Simulation summary

- TaMo3As4 (space group Cmc21), +2.25% shear strain between [001] and [010]: DFT-r2SCAN mean distance to the nearest neighbour 2.539 Å, shortest distance from As to its first shell of neighbours 2.515 Å, longest distance from As to its first shell of neighbours 3.051 Å
- Li2VNbO6 (space group R-3), lattice parameters set to Li2TaNbO6 values: DFT-PBE mean distance to the nearest neighbour 1.967 Å, mean distance from the V site to its 6 nearest neighbours 1.914 Å
- Cu2CoSnS4 (space group Fmm2), ε_biax = +2% in the (001) plane, all other strains zero: DFT-PBEsol mean distance to the nearest neighbour 2.282 Å, shortest distance from Cu to its first shell of neighbours 2.287 Å, longest distance from Cu to its first shell of neighbours 2.297 Å
- Ta3Mo3N4 (space group P4mm), applied [001]–[110] shear of +6.75%: DFT-PBEsol mean distance to the nearest neighbour 2.146 Å, shortest distance from Mo to its first shell of neighbours 2.118 Å, longest distance from Mo to its first shell of neighbours 2.226 Å